HSE06, on the structure from r²SCAN+rVV10 run on Mo16S31 in R3m finished: ε_∞ (HSE06) = 11.95
r²SCAN+rVV10 run on LiInP2 in P-421m finished: volume per atom = 22.5 Å³/atom
r²SCAN run on Au2InLi4Sn in R3m finished: shear modulus μ = 25 GPa, modulus of elasticity = 65 GPa
GW (G0W0@r²SCAN) run on BaCa4Se5 in R-3m, start: r²SCAN finished: computed band gap = 3.52 eV
r²SCAN+U run on AlMoO3 in P2_1/m (remark: without scattering by spins) finished: r2SCAN+U phonon thermal conductivity in the a direction at 300 K from Boltzmann transport theory = 26.53 W/mK, lattice contribution to the thermal conductivity along b at 300 K (Peierls–Boltzmann equation, r2SCAN with a Hubbard U correction) = 44.33 W/mK, c-axis lattice thermal conductivity at 300 K from the Boltzmann transport equation with r2SCAN+U = 16.71 W/mK, maximum directional κ_L at 300 K from the r2SCAN+U phonon Boltzmann transport equation = 44.33 W/mK, r2SCAN+U BTE mean phonon thermal conductivity at 300 K neglecting phonon-isotope scattering = 30.72 W/mK
r²SCAN+rVV10 run on F3N(210) in P2_13 finished: γ_surf = 0.08 J/m²
r²SCAN+U run on Cd3MnO4 in Pm-3m finished: site magnetic moment (max.) = 4.38 μB, μ_0M_s = 0.00 T, min(E_non-FM) − E_FM = -17 meV per magnetic atom
r²SCAN+rVV10 with independent particles and HSE06's gap, where absorption reaches 1 per μm run on KRb2Te3 in Pbam (remark: by direct transitions alone, 0.45 eV above the indirect gap) finished: photon energy at which the absorption coefficient reaches 1 μm⁻¹ = 1.34 eV